- surface-hydroxylated m-ZrO2(-111) (4.5 OH_br/nm²), surface Zr atom (bonded to 6 O, and to N of the adsorbate; 1.3 Å below the adsorbate-free surface's top heavy atom) beside the adsorbed product of the step O-H* + O-Hf(NMe2)3* → (O)2Hf(NMe2)2* + HNMe2 (earlier: Hf(NMe2)4 binds at O-H and loses NMe2 as HNMe2), areal coverage of 0.75 per square nanometer: HSE06 ΔSCF on r²SCAN+rVV10 geometries (remark: its lab check passed, but had no case like this; the product may have lower forms; less sure for a transition metal in a compound) E_B(Zr 3d5/2) − E_B(substrate Zr 3d5/2) -0.12 eV
- α-Al2O3, La_Al–Y_Al pair, charge +2, spin 1, about C1 symmetry, nucleus: O with 2 Al at 1.88 to 1.95 Å, 1 O at 2.14 Å, 1 La at 2.22 Å and 1 Y at 2.26 Å, 6.04 Å from the atom with the most spin: HSE06 ¹⁷O Fermi contact term -37.7 MHz, anisotropic ¹⁷O hyperfine coupling constant b (A∥ = a + 2b) -33.3 MHz, ¹⁷O quadrupolar coupling constant C_Q -6.33 MHz, quadrupole asymmetry parameter 0.59, local spin population from Voronoi analysis 0.397 electrons, l = 0 projected spin population in the atom's PAW sphere 0.012 electrons
- interstitial Si near the interface of Si4O5N2 on Si(001), 0.3 Å from interface 1 on the a-Si4O5N2 side, q = +2: 1 N + 3 Si neighbours, q = -2: 1 O + 2 Si neighbours: HSE06 (remark: one site in one model; a metastable level; includes a wider rearrangement of the stack; the defect moves or rebonds away from this site; not converged with the cell's size; this method missed its lab check; includes rebonding) mass-weighted atomic displacement on charge capture or emission, ΔQ (+2/+1) 6.8 amu^½ Å
- abstraction reaction Ta(CH3)3Cl2 + Cl → Ta(CH2)(CH3)2Cl2 + HCl in the gas phase: ωB97X-D3(BJ) C–H interatomic distance for the bond that reacts in the first reactant 1.10 Å, Mayer bond order of the reacting C-H bond in the first reactant 0.93, Hirshfeld partial charge on the Ta atom of the first reactant 0.68 e, Hirshfeld partial charge on C at the reaction center of the first reactant -0.27 e